Relaxed structures from a DFT study of the reaction GeH4(g) + NH2* → NH(GeH3)* + H2(g) (exchange with a surface group; the two bonds swap partners) at a surface In atom on otherwise H-covered InN(0001)

They can include metastable forms and reference structures, such as a clean host or a free molecule. Learned potentials proposed many of the starting structures, and made any amorphous part.

A slab (B3F9GeH23In48N49), relaxed in r2SCAN+rVV10 with the first 45 atoms held:
133
Lattice="12.2549 0 0 -6.1275 10.6131 0 0 0 30" pbc="T T F"
F 3.507 1.156 6
F 9.5 2.459 6
F -0.753 3.46 6
F -2.62 4.693 6
F 3.373 5.997 6
F 5.375 6.998 6
F 3.507 8.231 6
F -2.754 9.535 6
F -0.753 10.536 6
B 4.085 0 6.457
B -2.042 3.538 6.457
B 4.085 7.075 6.457
H 10.213 0 6.987
H 1.021 1.769 6.987
H 7.149 1.769 6.987
H 4.085 3.538 6.987
H 1.021 5.307 6.987
H 7.149 5.307 6.987
H -2.043 7.075 6.987
H -5.106 8.844 6.987
H 1.021 8.844 6.987
N 4.085 0 7.997
N 10.213 0 7.997
N 1.021 1.769 7.997
N 7.149 1.769 7.997
N -2.042 3.538 7.997
N 4.085 3.538 7.997
N 1.021 5.307 7.997
N 7.149 5.307 7.997
N -2.043 7.075 7.997
N 4.085 7.075 7.997
N -5.106 8.844 7.997
N 1.021 8.844 7.997
In 2.042 0 8.685
In 8.17 0 8.685
In -1.021 1.769 8.685
In 5.106 1.769 8.685
In 2.042 3.538 8.685
In 8.17 3.538 8.685
In -1.021 5.307 8.685
In 5.106 5.307 8.685
In -4.085 7.075 8.685
In 2.042 7.075 8.685
In -1.021 8.844 8.685
In 5.106 8.844 8.685
N 5.11 1.774 10.846
N 11.231 1.767 10.85
N 2.036 3.537 10.827
N 8.172 3.553 10.844
N 5.109 5.307 10.845
N -4.082 7.077 10.834
N -1.018 8.832 10.836
N 5.112 8.84 10.848
N -4.1 10.609 10.837
N 2.045 10.596 10.823
N -1.022 5.32 10.852
N 2.039 7.08 10.853
In 1.022 1.764 11.548
In 7.169 1.766 11.512
In 4.079 3.545 11.538
In 1.021 5.309 11.548
In -2.05 10.599 11.521
In 4.085 10.604 11.543
In -2.038 3.545 11.556
In 7.145 5.316 11.557
In -2.044 7.086 11.573
In 4.085 7.073 11.564
In -5.104 8.842 11.563
In 1.009 8.843 11.567
N 7.2 1.754 13.646
N 1.026 1.764 13.695
N 4.065 3.537 13.685
N -2.034 3.553 13.746
N 1.029 5.304 13.697
N 7.135 5.321 13.713
N -2.049 7.105 13.729
N -5.093 8.839 13.71
N 0.993 8.854 13.719
N -2.059 10.595 13.675
N 4.08 10.593 13.689
N 4.086 7.063 13.751
In 5.141 1.753 14.269
In 2.04 0 14.429
In 11.243 1.732 14.371
In 2.028 3.531 14.426
In 8.136 3.539 14.376
In 5.104 5.264 14.427
In -1 5.358 14.398
In 2.01 7.086 14.404
In 5.129 8.856 14.408
In 2.048 10.604 14.436
In 8.167 7.077 14.467
In -1.037 8.87 14.483
N 5.231 1.768 16.363
N 11.22 1.73 16.54
N 2.018 0.015 16.579
N 2.017 3.52 16.57
N 8.153 3.559 16.552
N 5.079 5.219 16.637
N -0.989 5.368 16.579
N 1.996 7.087 16.566
N 8.16 7.064 16.597
N 5.129 8.847 16.57
N 2.063 10.595 16.563
N -1.057 8.91 16.658
In -2.025 3.557 16.87
In 4.069 7.063 16.989
In 4.076 0.151 17.2
In 4.066 3.364 17.196
In 7.181 1.749 17.304
In 0.985 1.764 17.376
In 1.045 5.298 17.389
In 7.157 5.314 17.406
In -2.069 7.113 17.422
In -5.086 8.841 17.396
In 1.012 8.877 17.405
In 4.067 10.592 17.391
N 3.906 1.764 18.815
H 7.009 1.81 19.043
H 0.872 1.818 19.114
H 1.128 5.297 19.128
H 7.062 5.254 19.144
H 1.077 8.826 19.142
H -5.114 8.859 19.135
H 4.118 10.594 19.126
H -2.036 7.032 19.157
H 4.092 7.245 19.153
H 4.753 1.765 19.382
H 3.117 1.761 19.458
H 4.04 4.903 19.927
Ge 4.04 6.342 20.425
H 2.753 6.695 21.138
H 5.293 6.666 21.211

A slab (B3F9GeH23In48N49), relaxed in r2SCAN+rVV10 with the first 45 atoms held:
133
Lattice="12.2549 0 0 -6.1275 10.6131 0 0 0 30" pbc="T T F"
F 3.507 1.156 6
F 9.5 2.459 6
F -0.753 3.46 6
F -2.62 4.693 6
F 3.373 5.997 6
F 5.375 6.998 6
F 3.507 8.231 6
F -2.754 9.535 6
F -0.753 10.536 6
B 4.085 0 6.457
B -2.042 3.538 6.457
B 4.085 7.075 6.457
H 10.213 0 6.987
H 1.021 1.769 6.987
H 7.149 1.769 6.987
H 4.085 3.538 6.987
H 1.021 5.307 6.987
H 7.149 5.307 6.987
H -2.043 7.075 6.987
H -5.106 8.844 6.987
H 1.021 8.844 6.987
N 4.085 0 7.997
N 10.213 0 7.997
N 1.021 1.769 7.997
N 7.149 1.769 7.997
N -2.042 3.538 7.997
N 4.085 3.538 7.997
N 1.021 5.307 7.997
N 7.149 5.307 7.997
N -2.043 7.075 7.997
N 4.085 7.075 7.997
N -5.106 8.844 7.997
N 1.021 8.844 7.997
In 2.042 0 8.685
In 8.17 0 8.685
In -1.021 1.769 8.685
In 5.106 1.769 8.685
In 2.042 3.538 8.685
In 8.17 3.538 8.685
In -1.021 5.307 8.685
In 5.106 5.307 8.685
In -4.085 7.075 8.685
In 2.042 7.075 8.685
In -1.021 8.844 8.685
In 5.106 8.844 8.685
N 5.11 1.774 10.846
N 11.232 1.767 10.85
N 2.037 3.537 10.827
N 8.172 3.553 10.844
N 5.109 5.307 10.844
N -4.081 7.076 10.835
N -1.017 8.831 10.836
N 5.113 8.84 10.848
N -4.1 10.609 10.837
N 2.045 10.596 10.822
N -1.022 5.321 10.852
N 2.039 7.08 10.852
In 1.023 1.764 11.547
In 7.169 1.766 11.511
In 4.08 3.545 11.538
In 1.021 5.309 11.547
In -2.05 10.598 11.521
In 4.085 10.604 11.542
In -2.038 3.546 11.556
In 7.145 5.316 11.559
In -2.044 7.086 11.575
In 4.085 7.073 11.563
In -5.103 8.842 11.563
In 1.009 8.843 11.567
N 7.201 1.754 13.645
N 1.028 1.762 13.694
N 4.066 3.537 13.686
N -2.034 3.554 13.745
N 1.028 5.303 13.696
N 7.135 5.321 13.715
N -2.049 7.105 13.731
N -5.093 8.838 13.711
N 0.993 8.853 13.719
N -2.059 10.594 13.676
N 4.08 10.594 13.688
N 4.086 7.063 13.75
In 5.142 1.753 14.267
In 11.244 1.733 14.368
In 2.027 3.531 14.424
In 8.137 3.538 14.376
In 5.104 5.265 14.429
In -0.999 5.359 14.4
In 2.011 7.084 14.404
In 5.128 8.856 14.407
In -4.088 10.611 14.431
In 2.048 10.603 14.434
In 8.167 7.076 14.47
In -1.036 8.87 14.485
N 5.233 1.765 16.36
N 11.223 1.734 16.536
N 2.018 0.012 16.582
N 2.017 3.519 16.567
N 8.154 3.557 16.552
N 5.08 5.22 16.643
N -0.988 5.369 16.582
N 1.996 7.083 16.565
N 8.158 7.062 16.601
N 5.126 8.847 16.569
N 2.063 10.593 16.56
N -1.055 8.91 16.662
In -2.024 3.559 16.871
In 4.068 7.064 16.997
In 4.077 0.151 17.202
In 4.067 3.362 17.188
In 7.183 1.747 17.303
In 0.986 1.764 17.375
In 1.048 5.297 17.396
In 7.159 5.31 17.413
In -2.069 7.113 17.425
In -5.09 8.84 17.396
In 1.016 8.874 17.402
In 4.069 10.596 17.383
N 3.907 1.769 18.814
H 7.012 1.797 19.043
H 10.252 0.01 19.117
H 0.873 1.813 19.112
H 7.072 5.233 19.149
H 1.125 5.281 19.133
H 4.059 7.158 19.121
H 1.103 8.815 19.141
H 7.112 8.856 19.137
H -2.047 7.036 19.16
H 4.755 1.772 19.381
H 3.118 1.768 19.456
Ge 4.017 7.277 20.678
H 3.616 8.702 20.981
H 2.988 6.257 21.122
H 5.418 6.934 21.14

A slab (B3F9GeH23In48N49), relaxed in r2SCAN+rVV10 with the first 45 atoms held:
133
Lattice="12.2549 0 0 -6.1275 10.6131 0 0 0 30" pbc="T T F"
F 3.507 1.156 6
F 9.5 2.459 6
F -0.753 3.46 6
F -2.62 4.693 6
F 3.373 5.997 6
F 5.375 6.998 6
F 3.507 8.231 6
F -2.754 9.535 6
F -0.753 10.536 6
B 4.085 0 6.457
B -2.042 3.538 6.457
B 4.085 7.075 6.457
H 10.213 0 6.987
H 1.021 1.769 6.987
H 7.149 1.769 6.987
H 4.085 3.538 6.987
H 1.021 5.307 6.987
H 7.149 5.307 6.987
H -2.043 7.075 6.987
H -5.106 8.844 6.987
H 1.021 8.844 6.987
N 4.085 0 7.997
N 10.213 0 7.997
N 1.021 1.769 7.997
N 7.149 1.769 7.997
N -2.042 3.538 7.997
N 4.085 3.538 7.997
N 1.021 5.307 7.997
N 7.149 5.307 7.997
N -2.043 7.075 7.997
N 4.085 7.075 7.997
N -5.106 8.844 7.997
N 1.021 8.844 7.997
In 2.042 0 8.685
In 8.17 0 8.685
In -1.021 1.769 8.685
In 5.106 1.769 8.685
In 2.042 3.538 8.685
In 8.17 3.538 8.685
In -1.021 5.307 8.685
In 5.106 5.307 8.685
In -4.085 7.075 8.685
In 2.042 7.075 8.685
In -1.021 8.844 8.685
In 5.106 8.844 8.685
N 5.11 1.773 10.845
N 11.233 1.766 10.849
N 2.037 3.535 10.827
N 8.17 3.551 10.843
N 5.107 5.308 10.848
N -4.081 7.078 10.834
N -1.018 8.833 10.835
N -4.099 10.609 10.836
N 2.044 10.597 10.823
N -1.022 5.321 10.851
N 2.04 7.083 10.854
N 5.113 8.84 10.851
In 1.023 1.762 11.549
In 7.167 1.765 11.515
In 4.08 3.542 11.539
In 1.023 5.309 11.54
In -2.05 10.599 11.523
In 4.083 10.605 11.542
In -2.039 3.544 11.552
In 7.147 5.316 11.554
In -2.044 7.087 11.573
In 4.084 7.075 11.569
In -5.101 8.844 11.565
In 1.007 8.846 11.568
N 7.197 1.753 13.649
N 1.028 1.759 13.696
N -2.036 3.55 13.738
N 4.068 3.532 13.687
N 1.03 5.304 13.687
N 7.14 5.32 13.71
N -2.049 7.105 13.727
N -5.088 8.843 13.714
N 0.987 8.858 13.72
N -2.06 10.593 13.675
N 4.077 10.597 13.688
N 4.084 7.067 13.767
In 5.14 1.745 14.282
In 2.047 0.002 14.444
In 11.244 1.734 14.371
In 2.025 3.531 14.42
In 8.137 3.536 14.377
In 5.112 5.259 14.414
In -0.999 5.354 14.386
In 1.995 7.087 14.398
In 5.135 8.87 14.403
In 2.046 10.604 14.441
In -4.086 7.076 14.468
In -1.043 8.872 14.494
N 5.227 1.761 16.375
N 11.22 1.732 16.538
N 2.022 0.017 16.596
N 2.016 3.524 16.557
N 8.153 3.558 16.551
N 5.088 5.232 16.635
N -0.979 5.359 16.557
N 1.987 7.09 16.571
N 8.16 7.063 16.596
N 5.131 8.857 16.576
N 2.062 10.593 16.567
N -1.069 8.911 16.664
In -2.025 3.559 16.869
In 4.067 7.071 16.903
In 4.067 3.385 17.183
In 4.069 0.162 17.255
In 7.18 1.75 17.31
In 0.985 1.772 17.378
In 1.043 5.291 17.396
In 7.167 5.316 17.419
In -2.061 7.098 17.41
In -5.079 8.839 17.401
In 1 8.883 17.413
In 4.064 10.602 17.399
N 3.9 1.884 18.821
H 7.013 1.796 19.049
H 10.252 0.008 19.131
H 0.868 1.827 19.114
H 1.12 5.275 19.131
H -2.035 6.855 19.128
H 7.142 8.833 19.14
H 7.074 5.223 19.151
H 1.036 8.837 19.15
H -2.195 9.531 19.35
H 4.745 1.885 19.391
H 3.108 1.925 19.46
Ge -2.432 9.731 20.857
H -3.677 10.586 21.021
H -1.214 10.456 21.409
H -2.601 8.363 21.487

A slab (B3F9GeH21In48N49), relaxed in r2SCAN+rVV10 with the first 45 atoms held:
131
Lattice="12.2549 0 0 -6.1275 10.6131 0 0 0 30" pbc="T T F"
F 3.507 1.156 6
F 9.5 2.459 6
F -0.753 3.46 6
F -2.62 4.693 6
F 3.373 5.997 6
F 5.375 6.998 6
F 3.507 8.231 6
F -2.754 9.535 6
F -0.753 10.536 6
B 4.085 0 6.457
B -2.042 3.538 6.457
B 4.085 7.075 6.457
H 10.213 0 6.987
H 1.021 1.769 6.987
H 7.149 1.769 6.987
H 4.085 3.538 6.987
H 1.021 5.307 6.987
H 7.149 5.307 6.987
H -2.043 7.075 6.987
H -5.106 8.844 6.987
H 1.021 8.844 6.987
N 4.085 0 7.997
N 10.213 0 7.997
N 1.021 1.769 7.997
N 7.149 1.769 7.997
N -2.042 3.538 7.997
N 4.085 3.538 7.997
N 1.021 5.307 7.997
N 7.149 5.307 7.997
N -2.043 7.075 7.997
N 4.085 7.075 7.997
N -5.106 8.844 7.997
N 1.021 8.844 7.997
In 2.042 0 8.685
In 8.17 0 8.685
In -1.021 1.769 8.685
In 5.106 1.769 8.685
In 2.042 3.538 8.685
In 8.17 3.538 8.685
In -1.021 5.307 8.685
In 5.106 5.307 8.685
In -4.085 7.075 8.685
In 2.042 7.075 8.685
In -1.021 8.844 8.685
In 5.106 8.844 8.685
N 5.11 1.774 10.845
N 11.233 1.766 10.849
N 2.038 3.537 10.827
N 8.17 3.553 10.844
N 5.106 5.308 10.847
N -4.08 7.077 10.834
N -1.018 8.832 10.836
N -4.099 10.609 10.837
N 2.044 10.596 10.822
N -1.02 5.323 10.85
N 2.041 7.08 10.855
N 5.112 8.836 10.85
In 1.024 1.765 11.549
In 7.167 1.765 11.513
In -2.037 3.548 11.549
In 4.08 3.543 11.539
In 1.022 5.308 11.548
In -2.049 10.6 11.521
In 4.085 10.603 11.538
In 7.144 5.317 11.556
In -2.044 7.087 11.576
In 4.085 7.072 11.574
In -5.102 8.842 11.562
In 1.007 8.843 11.566
N 7.199 1.753 13.646
N 1.027 1.766 13.696
N 4.068 3.533 13.687
N -2.033 3.558 13.734
N 1.029 5.301 13.697
N 7.134 5.324 13.711
N -2.049 7.106 13.731
N -5.09 8.839 13.71
N 0.987 8.853 13.718
N -2.056 10.597 13.674
N 4.08 10.592 13.683
N 4.086 7.061 13.773
In 5.142 1.751 14.281
In 2.044 0.001 14.428
In 11.239 1.736 14.358
In 2.031 3.531 14.431
In 8.14 3.541 14.366
In 5.11 5.252 14.432
In -0.999 5.358 14.4
In 1.997 7.086 14.404
In 5.135 8.865 14.406
In 2.048 10.602 14.431
In 8.168 7.076 14.473
In -1.041 8.873 14.49
N 5.236 1.765 16.378
N 11.201 1.731 16.521
N 8.153 3.569 16.532
N 2.019 0.016 16.573
N 2.025 3.518 16.574
N -0.984 5.369 16.58
N 1.988 7.085 16.575
N 8.159 7.063 16.601
N 5.132 8.848 16.579
N 2.063 10.588 16.553
N 5.078 5.21 16.661
N -1.062 8.915 16.663
In -2.031 3.564 16.869
In 4.068 7.06 16.915
In 4.075 0.157 17.225
In 4.07 3.345 17.23
In 0.961 1.761 17.342
In 7.196 1.753 17.295
In 1.047 5.29 17.409
In 7.167 5.311 17.423
In -2.067 7.113 17.428
In -5.077 8.843 17.404
In 1.007 8.885 17.413
In 4.059 10.596 17.395
N 3.823 1.749 18.856
H 7.144 1.841 19.027
H 10.256 0.007 19.124
H 0.841 1.812 19.084
H 2.837 1.759 19.129
H 1.126 5.27 19.143
H 1.063 8.847 19.147
H -5.083 8.889 19.139
H 7.102 5.22 19.155
H -2.032 7.033 19.16
Ge 4.692 1.653 20.533
H 5.591 0.426 20.552
H 5.486 2.928 20.773
H 3.573 1.513 21.564

A slab (B3F9GeH23In48N49), relaxed in r2SCAN+rVV10 with the first 45 atoms held:
133
Lattice="12.2549 0 0 -6.1275 10.6131 0 0 0 30" pbc="T T F"
F 3.507 1.156 6
F 9.5 2.459 6
F -0.753 3.46 6
F -2.62 4.693 6
F 3.373 5.997 6
F 5.375 6.998 6
F 3.507 8.231 6
F -2.754 9.535 6
F -0.753 10.536 6
B 4.085 0 6.457
B -2.042 3.538 6.457
B 4.085 7.075 6.457
H 10.213 0 6.987
H 1.021 1.769 6.987
H 7.149 1.769 6.987
H 4.085 3.538 6.987
H 1.021 5.307 6.987
H 7.149 5.307 6.987
H -2.043 7.075 6.987
H -5.106 8.844 6.987
H 1.021 8.844 6.987
N 4.085 0 7.997
N 10.213 0 7.997
N 1.021 1.769 7.997
N 7.149 1.769 7.997
N -2.042 3.538 7.997
N 4.085 3.538 7.997
N 1.021 5.307 7.997
N 7.149 5.307 7.997
N -2.043 7.075 7.997
N 4.085 7.075 7.997
N -5.106 8.844 7.997
N 1.021 8.844 7.997
In 2.042 0 8.685
In 8.17 0 8.685
In -1.021 1.769 8.685
In 5.106 1.769 8.685
In 2.042 3.538 8.685
In 8.17 3.538 8.685
In -1.021 5.307 8.685
In 5.106 5.307 8.685
In -4.085 7.075 8.685
In 2.042 7.075 8.685
In -1.021 8.844 8.685
In 5.106 8.844 8.685
N 5.11 1.773 10.847
N 2.036 3.536 10.827
N 8.172 3.552 10.845
N 5.109 5.306 10.845
N -4.081 7.076 10.835
N -1.018 8.832 10.836
N 5.112 8.839 10.849
N -4.101 10.609 10.837
N 2.044 10.596 10.823
N 11.231 1.766 10.85
N -1.022 5.32 10.853
N 2.038 7.079 10.851
In 1.022 1.764 11.549
In 7.169 1.765 11.515
In 4.08 3.543 11.539
In 1.021 5.308 11.548
In -2.051 10.599 11.523
In 4.085 10.604 11.543
In -2.038 3.546 11.559
In 7.145 5.315 11.558
In -2.044 7.086 11.574
In 4.084 7.072 11.563
In -5.104 8.841 11.564
In 1.008 8.844 11.568
N 7.201 1.755 13.647
N 1.026 1.763 13.696
N 4.064 3.536 13.686
N -2.034 3.553 13.748
N 1.028 5.303 13.698
N 7.134 5.32 13.713
N -2.05 7.105 13.729
N -5.094 8.839 13.711
N 0.993 8.854 13.719
N -2.059 10.594 13.675
N 4.08 10.593 13.689
N 4.085 7.063 13.75
In 5.141 1.753 14.27
In 2.04 -0.001 14.43
In 11.243 1.731 14.374
In 2.027 3.531 14.428
In 8.136 3.54 14.378
In 5.103 5.263 14.427
In -1 5.359 14.4
In 2.01 7.085 14.405
In 5.128 8.857 14.41
In 2.048 10.604 14.438
In 8.167 7.077 14.469
In -1.037 8.871 14.484
N 5.231 1.768 16.363
N 11.22 1.729 16.544
N 2.017 0.015 16.581
N 2.017 3.52 16.573
N 8.152 3.559 16.555
N 5.079 5.218 16.639
N -0.99 5.369 16.582
N 1.997 7.086 16.568
N 8.158 7.063 16.599
N 5.129 8.846 16.573
N 2.064 10.594 16.565
N -1.058 8.91 16.659
In -2.025 3.557 16.871
In 4.07 7.061 16.99
In 4.076 0.151 17.2
In 4.067 3.364 17.198
In 7.182 1.747 17.304
In 0.985 1.764 17.382
In 1.043 5.298 17.391
In 7.155 5.313 17.41
In -2.07 7.115 17.426
In -5.086 8.841 17.399
In 1.012 8.876 17.407
In 4.068 10.592 17.396
N 3.908 1.761 18.817
H 7.01 1.808 19.044
H 0.867 1.822 19.12
H 1.129 5.297 19.13
H 7.059 5.252 19.149
H 1.07 8.829 19.146
H -5.111 8.859 19.139
H 4.114 10.597 19.132
H -2.052 7.034 19.163
H 4.12 7.257 19.151
H 4.755 1.763 19.383
H 3.119 1.757 19.46
H 4.044 4.92 19.927
Ge 4.046 6.359 20.425
H 2.751 6.721 21.121
H 5.293 6.678 21.223

A slab (B3F9GeH23In48N49), relaxed in r2SCAN+rVV10 with the first 45 atoms held:
133
Lattice="12.2549 0 0 -6.1275 10.6131 0 0 0 30" pbc="T T F"
F 3.507 1.156 6
F 9.5 2.459 6
F -0.753 3.46 6
F -2.62 4.693 6
F 3.373 5.997 6
F 5.375 6.998 6
F 3.507 8.231 6
F -2.754 9.535 6
F -0.753 10.536 6
B 4.085 0 6.457
B -2.042 3.538 6.457
B 4.085 7.075 6.457
H 10.213 0 6.987
H 1.021 1.769 6.987
H 7.149 1.769 6.987
H 4.085 3.538 6.987
H 1.021 5.307 6.987
H 7.149 5.307 6.987
H -2.043 7.075 6.987
H -5.106 8.844 6.987
H 1.021 8.844 6.987
N 4.085 0 7.997
N 10.213 0 7.997
N 1.021 1.769 7.997
N 7.149 1.769 7.997
N -2.042 3.538 7.997
N 4.085 3.538 7.997
N 1.021 5.307 7.997
N 7.149 5.307 7.997
N -2.043 7.075 7.997
N 4.085 7.075 7.997
N -5.106 8.844 7.997
N 1.021 8.844 7.997
In 2.042 0 8.685
In 8.17 0 8.685
In -1.021 1.769 8.685
In 5.106 1.769 8.685
In 2.042 3.538 8.685
In 8.17 3.538 8.685
In -1.021 5.307 8.685
In 5.106 5.307 8.685
In -4.085 7.075 8.685
In 2.042 7.075 8.685
In -1.021 8.844 8.685
In 5.106 8.844 8.685
N 5.109 1.774 10.846
N 11.231 1.767 10.85
N 2.037 3.537 10.827
N 8.171 3.554 10.844
N 5.109 5.307 10.844
N -4.081 7.076 10.835
N -1.018 8.832 10.836
N 5.113 8.84 10.848
N -4.1 10.608 10.837
N 2.045 10.596 10.822
N -1.022 5.321 10.852
N 2.039 7.08 10.852
In 1.023 1.764 11.547
In 7.169 1.766 11.511
In 4.08 3.545 11.539
In 1.021 5.309 11.547
In -2.051 10.598 11.522
In 4.085 10.604 11.542
In -2.038 3.546 11.555
In 7.144 5.316 11.559
In -2.044 7.086 11.575
In 4.085 7.073 11.563
In -5.104 8.841 11.564
In 1.009 8.843 11.567
N 7.2 1.755 13.644
N 1.028 1.762 13.693
N 4.066 3.538 13.686
N -2.034 3.555 13.744
N 1.028 5.303 13.696
N 7.134 5.321 13.716
N -2.049 7.106 13.731
N -5.095 8.838 13.712
N 0.993 8.853 13.719
N -2.059 10.594 13.676
N 4.08 10.593 13.688
N 4.086 7.063 13.75
In 5.141 1.753 14.267
In 11.244 1.733 14.366
In 2.027 3.53 14.423
In 8.136 3.539 14.376
In 5.104 5.266 14.431
In -0.999 5.359 14.4
In 2.011 7.084 14.404
In 5.127 8.856 14.41
In -4.088 10.611 14.431
In 2.048 10.604 14.432
In 8.167 7.077 14.471
In -1.036 8.871 14.485
N 5.232 1.766 16.36
N 11.223 1.735 16.533
N 2.017 0.011 16.582
N 2.017 3.518 16.566
N 8.153 3.558 16.551
N 5.08 5.221 16.646
N -0.988 5.369 16.582
N 1.995 7.084 16.564
N 8.159 7.063 16.601
N 5.124 8.848 16.572
N 2.062 10.594 16.558
N -1.054 8.91 16.662
In -2.025 3.559 16.87
In 4.066 7.064 17.003
In 4.076 0.152 17.201
In 4.066 3.362 17.19
In 7.182 1.748 17.302
In 0.985 1.764 17.374
In 1.047 5.296 17.394
In 7.159 5.311 17.415
In -2.068 7.113 17.424
In -5.09 8.839 17.396
In 1.016 8.875 17.401
In 4.067 10.6 17.381
N 3.906 1.767 18.814
H 7.009 1.799 19.041
H 10.239 0.029 19.115
H 0.869 1.81 19.112
H 1.142 5.278 19.131
H 4.023 7.119 19.125
H 1.114 8.826 19.14
H 7.11 8.847 19.137
H 7.086 5.234 19.151
H -2.034 7.037 19.16
H 4.752 1.769 19.383
H 3.116 1.765 19.456
Ge 4.048 7.303 20.678
H 4.389 8.755 20.924
H 2.662 6.917 21.147
H 5.12 6.347 21.165

A slab (B3F9GeH23In48N49), relaxed in r2SCAN+rVV10 with the first 45 atoms held:
133
Lattice="12.2549 0 0 -6.1275 10.6131 0 0 0 30" pbc="T T F"
F 3.507 1.156 6
F 9.5 2.459 6
F -0.753 3.46 6
F -2.62 4.693 6
F 3.373 5.997 6
F 5.375 6.998 6
F 3.507 8.231 6
F -2.754 9.535 6
F -0.753 10.536 6
B 4.085 0 6.457
B -2.042 3.538 6.457
B 4.085 7.075 6.457
H 10.213 0 6.987
H 1.021 1.769 6.987
H 7.149 1.769 6.987
H 4.085 3.538 6.987
H 1.021 5.307 6.987
H 7.149 5.307 6.987
H -2.043 7.075 6.987
H -5.106 8.844 6.987
H 1.021 8.844 6.987
N 4.085 0 7.997
N 10.213 0 7.997
N 1.021 1.769 7.997
N 7.149 1.769 7.997
N -2.042 3.538 7.997
N 4.085 3.538 7.997
N 1.021 5.307 7.997
N 7.149 5.307 7.997
N -2.043 7.075 7.997
N 4.085 7.075 7.997
N -5.106 8.844 7.997
N 1.021 8.844 7.997
In 2.042 0 8.685
In 8.17 0 8.685
In -1.021 1.769 8.685
In 5.106 1.769 8.685
In 2.042 3.538 8.685
In 8.17 3.538 8.685
In -1.021 5.307 8.685
In 5.106 5.307 8.685
In -4.085 7.075 8.685
In 2.042 7.075 8.685
In -1.021 8.844 8.685
In 5.106 8.844 8.685
N 5.11 1.774 10.845
N 11.233 1.765 10.85
N 2.035 3.538 10.826
N 8.172 3.551 10.843
N 5.108 5.308 10.847
N -4.081 7.079 10.833
N -1.017 8.833 10.836
N -4.1 10.61 10.837
N 2.045 10.596 10.823
N -1.021 5.32 10.852
N 2.039 7.08 10.854
N 5.111 8.839 10.85
In 7.167 1.765 11.514
In 4.077 3.543 11.536
In 1.021 5.308 11.548
In -2.05 10.6 11.522
In 4.084 10.605 11.544
In 1.023 1.766 11.55
In -2.038 3.544 11.553
In 7.147 5.315 11.551
In -2.044 7.087 11.571
In 4.084 7.074 11.57
In -5.104 8.843 11.562
In 1.009 8.844 11.568
N 7.197 1.753 13.647
N 1.028 1.768 13.698
N 4.062 3.534 13.682
N -2.034 3.551 13.741
N 1.026 5.302 13.699
N 7.143 5.32 13.705
N -2.05 7.108 13.724
N -5.094 8.842 13.71
N 0.993 8.854 13.721
N -2.058 10.597 13.675
N 4.079 10.595 13.691
N 4.084 7.064 13.765
In 5.139 1.755 14.276
In 2.041 0.002 14.43
In 11.245 1.734 14.373
In 2.029 3.534 14.436
In 8.138 3.537 14.374
In 5.114 5.255 14.411
In -1.006 5.358 14.393
In 1.999 7.084 14.406
In 5.131 8.864 14.408
In 2.047 10.605 14.44
In -4.087 7.078 14.465
In -1.039 8.871 14.484
N 5.226 1.773 16.37
N 11.221 1.731 16.541
N 8.153 3.557 16.547
N 2.016 0.017 16.577
N 2.017 3.528 16.582
N 5.091 5.212 16.618
N -1 5.37 16.568
N 1.992 7.081 16.58
N 8.157 7.067 16.593
N 5.125 8.845 16.582
N 2.061 10.595 16.566
N -1.056 8.909 16.656
In -2.027 3.557 16.871
In 4.072 7.048 16.919
In 4.075 0.147 17.205
In 4.063 3.366 17.218
In 7.179 1.752 17.306
In 0.985 1.764 17.381
In 1.026 5.295 17.405
In 7.162 5.315 17.404
In -2.071 7.113 17.42
In -5.082 8.842 17.401
In 1.009 8.881 17.414
In 4.063 10.596 17.399
N 3.904 1.733 18.822
H 7.008 1.819 19.045
H 10.247 0.007 19.131
H 0.874 1.819 19.118
H 7.08 5.249 19.139
H 1 5.296 19.14
H 1.065 8.838 19.149
H -5.093 8.876 19.138
H 3.887 4.971 19.188
H -2.046 7.037 19.154
H 4.752 1.734 19.389
H 3.116 1.715 19.466
Ge 4.084 5.147 20.705
H 4.42 6.611 20.935
H 5.231 4.248 21.128
H 2.785 4.758 21.383
